Q: What does RPBE//r2SCAN+rVV10 give for the etch step (*O)3Si(OH) + HF(g) → (*O)2SiF(OH) + *OH (HF breaking the Si-O back bond, with a neighbouring group of the surface as the proton's relay) on amorphous SiO2 slab with an areal density of 4.1 OH per nm² (at one SiO₄ unit with initial-state Si–O distances of 1.59, 1.61, 1.64 and 1.65 Å, lateral cell area 1.45 nm²) (remark: r2SCAN+rVV10 missed its lab check on barriers; one patch of a glass that a learned potential made; one site of one small amorphous model; the surface is metastable, as it has a lower form)?
A: The activation barrier (from the adsorbed state) is 1.22 eV, the transition-state energy (relative to the separated reactants) is 0.76 eV and the reverse barrier is 2.07 eV.

Task: estimate the HSE06-D3(BJ)//r2SCAN+rVV10 result for the reaction N-H* + Ru(dmpd)2 → N-Ru(dmpd)* + Hdmpd (Ru(dmpd)2 = bis(2,4-dimethylpentadienyl)ruthenium) on AlN(0001) fully covered by NH2 and NH3 in a 3:1 ratio, one per top Al site (supercell area of 1.00 nm²) (remark: r2SCAN+rVV10 missed its lab check on barriers; a lower path may exist; the polar slab has an unscreened field).
Answer: activation barrier (from the adsorbed state) 2.92 eV and transition-state energy (relative to the separated reactants) 2.19 eV

Task: estimate the r2SCAN on r2SCAN+rVV10 geometries result for the reaction Si-O + H2O → Si-OH + H-O of one molecule with one Si-O bond in amorphous Al2SiO5 (mean over 3 typical bonds) (remark: barely checked against measurements; a learned potential made the glass; probably about 0.2 eV too low, to judge by coupled cluster on molecules; the search is unsure in glasses with a metal; at some sites the attacked bond doesn't fully break; includes the molecule's move from another atom, where it may react more easily; at some sites a higher saddle may lie on the way).
Answer: activation barrier (from the molecule's lowest state beside the bond) 2.36 eV

Q: What does HSE06-D3(BJ)//r2SCAN+rVV10 give for the reaction Si-H* + SiCl4 → Si-Cl* + SiHCl3 on Si(100)-(2×1), with one H on each dimer atom (1.18 nm² cell) (remark: r2SCAN+rVV10 missed its lab check on barriers)?
A: The activation barrier (from the adsorbed state) is 1.56 eV and the transition-state energy (relative to the separated reactants) is 1.10 eV.

Task: estimate the PBE0-D3(BJ) on r2SCAN+rVV10 geometries result for the reaction B-N + NH3 → B-NH2 + H-N of one molecule with one B-N bond in a-SiBCN containing 8 at.% H (Si28B24N54C8H10 cell) (for cleavage of one typical 1.58 Å bond between the B under attack (bound to 3 N) and the departing N (bound to 3 B and 1 Si, at 103°, 106° and 136° to that bond)) (remark: barely checked against measurements; the glass is a bond-switching model; other bonds change too; this glass's gap and easiest reactions may be those of defects; probably about 0.2 eV too low, to judge by coupled cluster on molecules; includes the molecule's move from another atom, where it may react more easily).
Answer: activation barrier (from the molecule's lowest state beside the bond) 2.15 eV

Task: estimate the r2SCAN+rVV10 result for the reaction O-H* + W(NtBu)2(NMe2)2 → O-W(NtBu)2(NMe2)* + HNMe2 (first ligand exchange) on hydroxylated α-Al2O3(0001), with 15.3 bridging OH per nm² (1.37 nm² cell) (remark: this method missed its lab check on barriers; a lower path may exist).
Answer: activation barrier (from the adsorbed state) 0.75 eV and transition-state energy (relative to the separated reactants) -0.25 eV

Task: estimate the rev-vdW-DF2//r2SCAN+rVV10 result for the reaction GeH4(g) → GeH3* + H* (dissociative adsorption) at neighbouring atoms of two dimers in one row (bare Ge and bare Ge) on clean Si(001) 2×1 (surface supercell of 2.36 nm²) (remark: r2SCAN+rVV10 missed its lab check on barriers; a state with two lone dangling bonds may have a lower, spin-polarized form).
Answer: activation barrier (from the adsorbed state) 0.56 eV, transition-state energy (relative to the separated reactants) 0.22 eV, reverse barrier 1.38 eV and overall barrier (largest rise from any state to a later one) 0.56 eV

Q: What does ωB97M-V//r2SCAN+rVV10 give for the reaction N-H* + ZrCp(NMe2)3 → N-Zr(C5H5)(NMe2)2* + HNMe2 (first ligand exchange) on β-Si3N4(0001) with 6.0 NH2 and 6.0 NH per nm² (1.50 nm² cell) (remark: r2SCAN+rVV10 missed its lab check on barriers)?
A: The activation barrier (from the adsorbed state) is 1.12 eV, the transition-state energy (relative to the separated reactants) is 0.16 eV and the reverse barrier (from the adsorbed products) is 0.44 eV.

Q: What does RPBE//r2SCAN+rVV10 give for the etch step (*Ge)SiHF2 + H2O(g) → *GeH + SiHF2(OH)(g) (H2O breaking the last Si-Ge back bond) on Ge(111), with one H on each top Ge atom (1.25 nm² cell) (remark: r2SCAN+rVV10 missed its lab check on barriers)?
A: The activation barrier (from the adsorbed state) is 1.01 eV, the transition-state energy (relative to the separated reactants) is 1.18 eV, the reverse barrier (from the adsorbed products) is 1.98 eV and the overall barrier (largest rise from any state to a later one, desorption included) is 1.18 eV.

Q: What does RPBE//r2SCAN+rVV10 give for the etch step CF4(g) → CF3 (on 1 O) + F (on 1 Ga and 1 Zn) (CF4 breaking its C-F bond) on unterminated a-InGaZnO4 slab (in-plane cell area of 1.16 nm²) (remark: not checked against measurements; one patch of a glass that a learned potential made)?
A: The activation barrier (from the adsorbed state) is 2.04 eV, the transition-state energy (relative to the separated reactants) is 2.29 eV, the reverse barrier is 3.12 eV and the overall barrier (largest rise from any state to a later one) is 2.29 eV.

Q: What does RPBE//r2SCAN+rVV10 give for the reaction C2H5* → H* + C2H4(g) (β-hydride elimination; the group's β H atom goes to a surface Ga atom that is bonded to its site) at the two atoms of one dimer (As-C2H5 and bare As) on otherwise clean GaAs(001)-β2(2×4) (the dimer is a top one, 2.55 nm² cell) (remark: not checked against measurements; the saddle covers only part of the step)?
A: The activation barrier is 1.74 eV and the reverse barrier (from an intermediate) is 0.43 eV.

Task: estimate the r2SCAN+rVV10 result for the etch step *RuO + *O → RuO2(g) (the Ru is an adatom, and takes O from the terrace) on Ru(0001) with a terrace O coverage of 8.9 nm⁻² (cell area 1.01 nm²) (remark: not checked against measurements).
Answer: activation barrier 0.52 eV and reverse barrier (from the adsorbed products) 0.81 eV